Calculated properties

amorphous Al2O3 with 7.2 OH per nm², surface O atom (bonded to 3 Al; accepting an H bond from O; 2.9 Å below the adsorbate-free surface's top heavy atom) beside reacted CF3COOH (split into C2F3O2 (on Al) and H (on O)), coverage 0.90 per nm² | HSE06 ΔSCF on r2SCAN+rVV10 geometries (remark: its lab check passed, but had no case like this; one small patch, and a learned potential made the glass; the surface is metastable, as it has a lower form; other products may be lower) | O 1s XPS peak position on a binding-energy scale zeroed at the adsorbate-free surface's vacuum level and calibrated with one measured line 536.24 eV | ΔE_B(O 1s) relative to the substrate line 0.25 eV
α-cristobalite SiO2(101) with 4.9 Q³ silanols/nm², surface O atom (bonded to H and Si, and to Al of the adsorbate; donating an H bond to Cl; level with the adsorbate-free surface's top heavy atom) beside the adsorbed product of the step Al-O-H* + HfCl4 → Al-O-HfCl3* + HCl (earlier: AlMe3 monomer binds at O-H and loses Me as CH4, then H2O replaces the grafted group's Me with OH, releasing CH4 (twice)), coverage 0.61 × 10¹⁴ cm⁻² | r2SCAN ΔSCF on r2SCAN+rVV10 geometries (remark: its lab check passed, but had no case like this; the product may have lower forms) | O 1s XPS peak position on a binding-energy scale zeroed at the adsorbate-free surface's vacuum level and calibrated with one measured line 539.68 eV | ΔE_B(O 1s) relative to the substrate line 1.71 eV | initial-state O 1s chemical shift referenced to the substrate signal 1.61 eV | final-state component of the O 1s CLS (referenced to the substrate line) 0.10 eV
Si(100)-(2×1):H with H–Si–Si–H dimers, O atom (in CO; bonded to C) of reacted CO (inserted into a surface Si-Si bond), coverage 0.85 × 10¹⁴ cm⁻² | HSE06 ΔSCF on r2SCAN+rVV10 geometries (remark: other products may be lower; less sure, as electrons probably drifted into a level that the hole pulls down) | O 1s XPS peak position on a binding-energy scale zeroed at the adsorbate-free surface's vacuum level and calibrated with one measured line 535.56 eV
hydroxylated monoclinic HfO2(-111), with 2.3 terminal OH and 2.3 bridging OH per nm², surface O atom (bonded to 3 Hf, and to Zn of the adsorbate; 1.6 Å below the adsorbate-free surface's top heavy atom) beside intact adsorbed ZnEt2, coverage 0.76 per nm² | HSE06 ΔSCF on r2SCAN+rVV10 geometries (remark: its lab check passed, but had no case like this) | O 1s XPS peak position on a binding-energy scale zeroed at the adsorbate-free surface's vacuum level and calibrated with one measured line 534.94 eV | ΔE_B(O 1s) relative to the substrate line -0.25 eV
bare a-InGaZnO4, surface O atom (bonded to Zn and In, and to Si of the adsorbate; 0.9 Å below the adsorbate-free surface's top heavy atom) beside intact adsorbed SiH3(NiPr2), coverage 0.86 × 10¹⁴ cm⁻² | PBEsol ΔSCF on r2SCAN+rVV10 geometries (remark: its lab check passed, but had no case like this; one small patch, and a learned potential made the glass; partly dissociated, with a bond stretched by over 18%; at best metastable, as a reacted form is lower; a bond of the surface opens) | O 1s XPS peak position on a binding-energy scale zeroed at the adsorbate-free surface's vacuum level and calibrated with one measured line 537.15 eV | ΔE_B(O 1s) relative to the substrate line 1.07 eV
hydroxylated hexagonal La2O3(0001) surface at a coverage of 10.0 OH nm⁻², surface O atom (bonded to H and 2 La, and to Hf of the adsorbate; 0.1 Å above the adsorbate-free surface's top heavy atom) beside the adsorbed product of the step O-H* + Hf(NMe2)4 → O-Hf(NMe2)3* + HNMe2, coverage 0.83 × 10¹⁴ cm⁻² | r2SCAN ΔSCF on r2SCAN+rVV10 geometries (remark: its lab check passed, but had no case like this; one of several forms of this termination; the surface is metastable, as it has a lower form; the product may have lower forms; a little less sure, as it converged slowly) | O 1s XPS peak position on a binding-energy scale zeroed at the adsorbate-free surface's vacuum level and calibrated with one measured line 534.84 eV